Calculated properties

According to r2SCAN with the gap of VASP's r2SCAN, with independent particles, Sr2MnO4 (I4/mmm) (gap: own, wavelength: 248, period: 100, width: 30, height: 150) has an index of refraction of the film at 248 nm of 2.05 and an imaginary refractive index k of the film at 248 nm of 0.82.